According to DFT-HSE06, PtI₂Br (space group C2/c) (+1% (001) biaxial strain) has a calculated bandgap energy of 1.07 eV.